Computed values

MoNi<sub>4</sub> (I4/m, tetragonal) by DFT-LDA -> density of states within about 0.4 eV of the Fermi level 1.042 states/eV per atom
Zr2VMn (R-3m) by r2SCAN meta-GGA -> density of states within about 0.4 eV of the Fermi level 1.153 states/eV per atom, spin polarisation near the Fermi level -22.71 %, largest spin moment on one atom 3.970 μB
NbRhCo<sub>4</sub> (F-43m, cubic) by DFT-LDA -> density of states within about 0.4 eV of the Fermi level 1.569 states/eV per atom, spin polarisation near the Fermi level -34.92 %, largest spin moment on one atom 0.868 μB
Mn2FeCo3Si6 (C2/m) by HSE06 hybrid DFT -> density of states within about 0.4 eV of the Fermi level 0.156 states/eV per atom, highest zone-centre vibration of the computed cell 425.3 cm⁻¹
HfZrSb (C2/c, monoclinic) by DFT-LDA -> density of states within about 0.4 eV of the Fermi level 0.689 states/eV per atom
YGe (P21/m) by DFT-LDA -> density of states within about 0.4 eV of the Fermi level 0.527 states/eV per atom
Ge2TeSe3 (P-3m1) by DFT-LDA -> density of states within about 0.4 eV of the Fermi level 0.501 states/eV per atom, highest zone-centre vibration of the computed cell 213.6 cm⁻¹
AgSbAsF<sub>12</sub> (P1, triclinic) by rVV10 -> density of states within about 0.4 eV of the Fermi level 0.244 states/eV per atom, shear modulus (Hill average) 8.39 GPa, Young's modulus (Hill average) 22.03 GPa, highest zone-centre vibration of the computed cell 682.9 cm⁻¹, energy of mixing from AgSb2F12 and AgAs2F12 in the P-1 structure 1.002 meV/atom, Poisson's ratio (Hill average) 0.313
Ti<sub>2</sub>NbNi (Cmmm, orthorhombic) by optB88-vdW -> density of states within about 0.4 eV of the Fermi level 1.204 states/eV per atom
Ge<sub>4</sub>S<sub>7</sub>Te (Pm, monoclinic) by rVV10 -> density of states within about 0.4 eV of the Fermi level 0.249 states/eV per atom
Pt10SnGe (P-1) by HSE06 hybrid DFT -> density of states within about 0.4 eV of the Fermi level 0.462 states/eV per atom
Ag2PbSeTe2 (Cmc21) by r2SCAN meta-GGA -> density of states within about 0.4 eV of the Fermi level 0.497 states/eV per atom
La<sub>3</sub>YSc<sub>2</sub>Se<sub>3</sub>S<sub>3</sub> (Cm, monoclinic), on the lattice of La3YLu2Se3S3 by r2SCAN meta-GGA -> density of states within about 0.4 eV of the Fermi level 0.489 states/eV per atom
Fe8SbAs2P (Imm2) by BLYP -> density of states within about 0.4 eV of the Fermi level 0.914 states/eV per atom, spin polarisation near the Fermi level -54.11 %, largest spin moment on one atom 2.429 μB
Pd3Al (Immm) by HSE06 hybrid DFT -> density of states within about 0.4 eV of the Fermi level 0.292 states/eV per atom
HfVN<sub>2</sub> (P-6, hexagonal), on the lattice of NbVN2 by HSE06 hybrid DFT -> density of states within about 0.4 eV of the Fermi level 0.450 states/eV per atom